Simulation summary

[r²SCAN-D4//ωB97X-D3(BJ)] I⁻ + TiI⁺ ion-pair channel of gas-phase TiI2 under electron impact (remark: not checked against measurements): thermochemical threshold energy at 0 K = 7.46 eV
[r²SCAN-D4//ωB97X-D3(BJ)] the gas-phase dissociative electron attachment e⁻ + RuF2(NH2) → RuF2⁻ + NH2 (remark: not checked against measurements; a ground state's spin is unsure): thermochemical threshold energy at 0 K = 0.28 eV
[CCSD(T)//ωB97X-D3(BJ)] the gas-phase dissociative ionization e⁻ + ZnMe → Zn⁺ + CH3 + 2 e⁻ (remark: not checked against measurements): thermochemical threshold energy at 0 K = 10.04 eV
[ωB97M-V//ωB97X-D3(BJ)] gas-phase dissociative ionization e⁻ + ZrCp(NMe2)3 → ZrCp(NMe2)2 + NMe2⁺ + 2 e⁻ (remark: not checked against measurements; a ground state's spin is unsure; the ion is taken intact, though it has a lower isomer): thermochemical threshold energy at 0 K = 12.36 eV
[B2GP-PLYP-D3(BJ)//ωB97X-D3(BJ)] gas-phase dissociative ionization e⁻ + AlMe3(OH2) → AlMe2(OH2) + CH3⁺ + 2 e⁻ (remark: not checked against measurements): thermochemical threshold energy at 0 K = 13.37 eV
[B2GP-PLYP-D3(BJ)//ωB97X-D3(BJ)] gas-phase ion-pair formation e⁻ + WF5(NEt2) → WF5⁻ + NEt2⁺ (rearranged) + e⁻ (remark: not checked against measurements): thermochemical threshold energy at 0 K = 6.19 eV
[ωB97M-V//ωB97X-D3(BJ)] the gas-phase dissociative electron attachment e⁻ + RuH2F2 → RuHF2⁻ + H (remark: not checked against measurements): thermochemical threshold energy at 0 K = 0.35 eV
[PBE0-D3(BJ)//ωB97X-D3(BJ)] O⁻ + Mo(OH)2⁺ ion-pair channel of gas-phase MoO(OH)2 under electron impact (remark: not checked against measurements; a ground state's spin is unsure): thermochemical threshold energy at 0 K = 12.23 eV
[B2GP-PLYP-D3(BJ)//ωB97X-D3(BJ)] the gas-phase dissociative electron attachment e⁻ + GeH2Me → GeH2 + CH3⁻ (remark: not checked against measurements): thermochemical threshold energy at 0 K = 2.20 eV
[B2GP-PLYP-D3(BJ)//ωB97X-D3(BJ)] the gas-phase dissociative electron attachment e⁻ + CF3CF=CH2 → CF3⁻ + CH2=CF, parent molecule: 2,3,3,3-tetrafluoropropene (remark: not checked against measurements): thermochemical threshold energy at 0 K = 2.84 eV
[r²SCAN-D4//ωB97X-D3(BJ)] fragmentation of gaseous IrCl(NH2) into IrCl and NH2⁻ upon electron capture (remark: not checked against measurements; a ground state's spin is unsure): thermochemical threshold energy at 0 K = 3.05 eV
[r²SCAN-D4//ωB97X-D3(BJ)] the gas-phase dissociative ionization e⁻ + ZnFBr → ZnF⁺ + Br + 2 e⁻ (remark: not checked against measurements): thermochemical threshold energy at 0 K = 13.51 eV